{"compound": "rhombohedral barium manganese oxide Ba3Mn2O8", "space_group": "#166", "system": "temperature: 100, grain: 150", "method": "Boltzmann equation in r2SCAN", "remark": "without scattering by spins", "average κ_L at 100 K (BTE, r2SCAN) [W/mK]": 2.71, "smallest principal value of the lattice thermal conductivity tensor at 100 K from the Boltzmann transport equation with r²SCAN [W/mK]": 2.47, "κ_L,max/κ_L,min at 100 K (r2SCAN, BTE)": 1.30, "κ_l,avg at T = 100 K and grain size d = 150 nm from r²SCAN Boltzmann transport calculations [W/mK]": 2.01}
{"compound": "tetragonal lithium vanadium fluoride Li2VF6", "space_group": "#136", "method": "r²SCAN", "density [g cm⁻³]": 3.20, "E_compound − E_competing phases [meV atom⁻¹]": -36, "E_coh [eV per atom]": 4.66}
{"compound": "tetragonal Sc-Mg-Ag compound Sc2Mg2Ag", "space_group": "#139", "method": "anisotropic Eliashberg theory in r2SCAN", "r2SCAN superconducting critical temperature from the anisotropic Eliashberg equations [K]": 0.1}
{"compound": "(111)-oriented A15 Mo3Si surface", "space_group": "#223", "method": "r²SCAN", "workfunction [eV]": 4.1}
{"compound": "monoclinic silver cadmium aluminum telluride AgCdAlTe3", "space_group": "#8", "method": "r²SCAN", "BTE-calculated LTC along the a axis at 300 K using r2SCAN [W/mK]": 1.85, "b-axis κ_l at T = 300 K obtained by solving the BTE with the r²SCAN functional [W/mK]": 2.24, "phonon thermal conductivity along the c axis at 300 K from r2SCAN Boltzmann transport calculations [W/mK]": 1.85, "thermal-conductivity-weighted median phonon mean free path at 300 K from r2SCAN BTE calculations [nm]": 86.3, "average lattice thermal conductivity κ_L at 300 K without isotope scattering (Boltzmann transport equation, r2SCAN) [W/mK]": 1.96, "Γ_4ph/Γ_total of heat-carrying phonons at 300 K (r2SCAN, BTE) [%]": 26.0}
{"compound": "monoclinic Mg-Pt-Ga compound Mg2Pt2Ga", "space_group": "#15", "method": "r2SCAN, from the Fermi surface", "mean free-carrier plasma frequency ω_pl [eV]": 3.95}
{"compound": "Hg2SiF5", "space_group": "P21/m", "method": "r2SCAN+rVV10", "density [g cm⁻³]": 6.73, "E_compound − E_competing phases [meV atom⁻¹]": 56, "E_coh [eV per atom]": 3.80, "total DOS at the Fermi energy [per eV per atom]": 0.05}
{"compound": "K2TlGdI6", "space_group": "C2", "method": "r2SCAN+rVV10, with HSE06's ε∞", "maximum electromechanical coupling coefficient k_t² [%]": 0.5, "highest longitudinal piezoelectric g constant [mV m/N]": 90.6, "highest thin-film figure of merit for energy harvesting (e31,f²/ε) [GPa]": 0.1, "maximum thickness-shear mode (TSM) coupling k² [%]": 0.5}
{"compound": "orthorhombic cesium cerium copper sulfide CsCeCuS3", "space_group": "#63", "method": "r2SCAN+rVV10", "maximum directional lattice thermal conductivity at 300 K from the Boltzmann transport equation with r2SCAN [W/mK]": 3.26}
{"compound": "monoclinic NOCl", "space_group": "#14", "method": "HSE", "calculated band gap [eV]": 2.8}
{"compound": "cubic lanthanum tin oxide La2Sn2O7", "space_group": "#227", "system": "gap: HSE06, wavelength: 589, thickness: 500", "method": "r2SCAN with independent particles and HSE06's gap", "polarization anisotropy of the absorption onset [eV]": 0.00, "α at λ = 589 nm [per μm]": 0.00, "photovoltaic efficiency limit for an absorber thickness of 500 nm [%]": 0.0, "ε_∞ (IPA)": 3.92, "Abbe number V_d": 38.3}
{"compound": "orthorhombic potassium palladium telluride K2PdTe2", "space_group": "#71", "method": "r²SCAN", "ΔH_f [eV per atom]": -0.9}
{"compound": "Cu2CoSiO5", "space_group": "C2/m", "method": "r2SCAN+U", "I_IR of the most intense line [km/mol per formula unit]": 873, "ΣI_IR/V (all modes) [km/mol per Å³]": 50.83, "strength of the most intense infrared absorption line normalised to the summed strength of all lines [%]": 17, "ω_max(Γ) without LO-TO splitting [1/cm]": 964}
{"compound": "(102)-oriented orthorhombic erbium nickel aluminum germanide Er5Ni3Al3Ge4 surface", "space_group": "#59", "system": "NSP calculation", "method": "r²SCAN", "surface formation energy [J m-2]": 1.4}
{"compound": "orthorhombic Hg2SiO4", "space_group": "#62", "method": "HSE06, of the electrons alone, at long wavelengths", "optical anisotropy Δn": 0.126, "index of refraction": 1.902, "measured": "Hg2SiO4 (phase not stated): refractive index 1.95 (at 589 nm, greatest principal value)"}
{"compound": "GdPt3Si", "space_group": "P4mm", "method": "r2SCAN+rVV10", "remark": "the magnetic order is undecided", "maximum local moment m_max [μB]": 7.04, "μ_0M_s [T]": 0.00, "absolute spin polarisation at the Fermi level [%]": 0.00, "ferromagnetic stabilization energy relative to the lowest competing magnetic order [meV per magnetic atom]": -2}
{"compound": "orthorhombic magnesium titanium nitride MgTi4N2", "space_group": "#63", "method": "r²SCAN", "ΔH_f [eV per atom]": -1.0}
{"compound": "LaBO3", "space_group": "Pnma", "method": "r²SCAN", "BTE-calculated LTC along the a axis at 300 K using r2SCAN [W/mK]": 4.04, "b-axis κ_l at T = 300 K obtained by solving the BTE with the r²SCAN functional [W/mK]": 4.09, "phonon thermal conductivity along the c axis at 300 K from r2SCAN Boltzmann transport calculations [W/mK]": 4.15, "thermal-conductivity-weighted median phonon mean free path at 300 K from r2SCAN BTE calculations [nm]": 16.8, "average lattice thermal conductivity κ_L at 300 K without isotope scattering (Boltzmann transport equation, r2SCAN) [W/mK]": 4.49, "Γ_4ph/Γ_total of heat-carrying phonons at 300 K (r2SCAN, BTE) [%]": 6.5}
{"compound": "tetragonal AgInGeSe4", "space_group": "#82", "method": "G0W0 with spin-orbit coupling", "calculated band gap [eV]": 1.9, "measured": "AgInGeSe4 (tetragonal): band gap 1.58 eV"}
{"compound": "(101)-oriented tetragonal ordered Mg0.4Zn0.6Se0.2S0.8 surface", "space_group": "#119", "method": "r2SCAN+rVV10", "surface formation energy [J m-2]": 0.8}
{"compound": "Ba3Si6O12N2", "space_group": "P-3", "system": "(0001) surface", "method": "r²SCAN", "E_vac − E_VBM [eV]": 4.4}
{"compound": "cubic Ho-Mn compound Ho6Mn23", "space_group": "#225", "method": "r²SCAN", "bulk modulus B_0 [GPa]": 69}
{"compound": "rhombohedral calcium bismuth telluride CaBi2Te4", "space_group": "#166", "method": "vdW-DF3-opt2", "cell volume per atom [Å3/atom]": 34}
{"compound": "orthorhombic titanium oxide TiO2", "space_group": "#74", "method": "r²SCAN", "calculated E_g^dir [eV]": 2.22, "measured": "TiO2 (anatase, I41/amd): smallest direct gap 3.5 eV"}